Calculated properties

Task: estimate the GGA-PBE result for the (100) face of ordered Ba0.5Sr0.5HfO3 (I-42m, No. 121) (8.8 Å thick).
Answer: avg. NN distance r_NN 2.142 Å, film thickness measured between the outermost atomic centers 7.883 Å and shortest interatomic distance 1.939 Å

Q: What does DFT-LDA give for the (110) face of TiWSi4 (F222, No. 22) (6.0 Å thick)?
A: The avg. NN distance r_NN is 2.431 Å, the film thickness measured between the outermost atomic centers is 5.471 Å and the shortest interatomic distance is 2.349 Å.

Q: What does GGA-PBE give for the (11-20) face of β-tellurium(VI) oxide (10.1 Å thick)?
A: The avg. NN distance r_NN is 1.915 Å, the film thickness measured between the outermost atomic centers is 10.50 Å and the shortest interatomic distance is 1.798 Å.

Q: What does PBE+D3(BJ) give for a freestanding sheet of PbTiCl3I3 (P3, No. 143) (layer number N = 1)?
A: The avg. NN distance r_NN is 2.599 Å, the z_max − z_min of the atomic positions is 3.021 Å and the unit-cell edge length a is 7.235 Å.

Q: What does r²SCAN give for the (001) face of Hf3CN2 (Immm, No. 71) (19.3 Å thick)?
A: The avg. NN distance r_NN is 2.236 Å, the film thickness measured between the outermost atomic centers is 17.57 Å and the shortest interatomic distance is 2.141 Å.

Q: What does DFT-LDA give for the (110) face of α-tungsten monoboride (6.6 Å thick)?
A: The avg. NN distance r_NN is 1.991 Å, the film thickness measured between the outermost atomic centers is 5.348 Å and the shortest interatomic distance is 1.763 Å.

Q: What does GGA-PBE give for the (11-20) surface of Ni2Cu5 (R-3m) (5.1 Å film)?
A: The avg. NN distance r_NN is 2.443 Å, the film thickness measured between the outermost atomic centers is 3.699 Å and the shortest interatomic distance is 2.390 Å.

Q: What does GGA-PBEsol give for the (110) surface of rock-salt SnSe (Fm-3m) (19.2 Å film)?
A: The avg. NN distance r_NN is 2.865 Å, the film thickness measured between the outermost atomic centers is 16.61 Å and the shortest interatomic distance is 2.804 Å.

Q: What does GGA-PBE give for the (10-11) face of TiCo6Ge6 (P6/mmm, No. 191) (3.8 Å thick)?
A: The avg. NN distance r_NN is 2.317 Å, the film thickness measured between the outermost atomic centers is 4.065 Å and the shortest interatomic distance is 2.226 Å.

Task: estimate the GGA-PBEsol result for the (010) face of ordered Cd0.5Zn0.5O (Pmc21, No. 26) (6.0 Å thick).
Answer: avg. NN distance r_NN 1.964 Å, film thickness measured between the outermost atomic centers 4.204 Å and shortest interatomic distance 1.883 Å

Q: What does GGA-PBE give for the (100) face of CdZn2S3 (I-4m2, No. 119) (7.9 Å thick)?
A: The avg. NN distance r_NN is 2.347 Å, the film thickness measured between the outermost atomic centers is 6.360 Å and the shortest interatomic distance is 2.299 Å.

Q: What does GGA-PBEsol give for the (11-20) face of Co2NiSi6 (P-3m1, No. 164) (5.7 Å thick)?
A: The avg. NN distance r_NN is 2.282 Å, the film thickness measured between the outermost atomic centers is 3.837 Å and the shortest interatomic distance is 2.265 Å.